DFT results

1. monoclinic hafnium(IV) oxide (P2₁/c, monoclinic), Co interstitial (Coᵢ), charge +3, spin 1, about Ci symmetry, nucleus: Co with 4 O at 1.82 to 1.84 Å and 2 Hf at 2.59 Å, part of the defect and with the most spin: r²SCAN on HSE06 geometries (remark: transition-metal guests' couplings missed their lab check; the orbital term is left out, and may be large; in a test radical the isotropic part was over 25% off the all-electron value) isotropic HFC a_iso for cobalt-59 90.5 MHz, anisotropic ⁵⁹Co hyperfine parameter b (A∥ = a + 2b) -22.2 MHz
2. nickel monoaluminide (Pm3̄m, cubic), vacancies created by randomly removing Ni atoms, mean over directions with stationary atoms, defect-to-lattice-site ratio 6.1:100, or 12% of the nickel positions: PBEsol + Kubo-Greenwood (remark: not checked against measurements) residual (zero-temperature) resistivity 20.3 μΩ·cm, concentration-normalised residual resistivity of the defects 3.3 μΩ cm per % of sites
3. amorphous indium gallium zinc oxide with an atomic ratio of In:Ga:Zn = 2:3:1, O atom (bonded to 1 In, 2 Ga and 1 Zn at 1.82 to 2.29 Å), no defects, quench #2: r2SCAN (remark: such values missed their lab check; a learned potential made the glass) C_Q (e²qQ/h) of ¹⁷O -3.66 MHz, quadrupolar asymmetry parameter η_Q 0.76
4. α-cristobalite SiO₂(101) with a surface F concentration of 4.9 × 10¹⁴ atoms/cm², etch step (*O)2SiF2 + ClF3(g) → (*O)SiF3 + *OClF2 (ClF3 breaking the Si-O back bond; once the site has reacted with 1 HF), computational cell spanning 1.63 nm² in the surface plane: HSE06-D3(BJ)//r²SCAN+rVV10 (remark: not checked against measurements; other bonds change too) E_rxn (product minus isolated reactants) -0.12 eV
5. layered hexagonal (held flat) AlN with Lu on 8.33% of the cation sites, stress-free, one quasi-random Al44Lu4N48 cell: r2SCAN (remark: not checked against measurements) a lattice parameter 3.344 Å, lattice constant c 4.219 Å
6. Sb in place of one Rh atom 3.7 Å below the Rh(100) surface: RPBE on rescaled rev-vdW-DF2 geometries (remark: the same calculation in rev-vdW-DF2 missed its lab check on pure metals) formation energy of substitutional Sb at the Rh site relative to SbH₃(g) − 3/2 H₂(g) and Rh(s) -1.32 eV
7. (2×1)-reconstructed Si(100) surface with each dimer atom capped by a single H, band of the skeletal bend at CH bonded to two C and Ru (mixed with the antisymmetric Ru-C stretch of CH bonded to two C and Ru; 2 modes per cell) at the reacting site after the step Si-H* + RuCp2 → Si-Ru(C5H5)* + CpH, cell covering 1.2 square nanometres: r²SCAN+rVV10 (remark: not checked against measurements; this method's intensities are noisy on Si and Ge, and weak ones by twofold or more; the product may have lower forms) I_IR per cell (E ⊥ surface) 0.8 km/mol
8. the reaction CH3C(CH3)N* → CH3C(CH2)N* + H* on Mo(111): RPBE//rev-vdW-DF2 (remark: not checked against measurements) ΔE_rxn (species adsorbed separately) -0.38 eV